First-principles data

According to LAK on r²SCAN geometries, an O atom (bonded to 2 In and 1 Ga; 3.69 Å from the defect) at an O vacancy holding one H (charge +1; as H on metal; the missing O was bonded to 3 In and 1 Ga; nearest metals In at 1.9 Å, In at 2.1 Å, Ga at 2.4 Å, In at 2.4 Å and Ga at 3.3 Å) in InGaZnO4 in the amorphous state (remark: such values missed their lab check; a learned potential made the glass; includes a lasting rearrangement of the glass) has a ¹⁷O C_Q of 4.14 MHz.